Calculated properties

Compound & Symmetry & System & Method & Result \\
\hline
ScIBr & P21/m & sheet, 2 layers & mBEEF & work function 3.4 eV \\
cubic NaO$_3$Cl & P2$_1$3, #198 & (110) surface, 9.3 Å film & HISS & E$_{vac}$ − E$_{VBM}$ 8.2 eV \\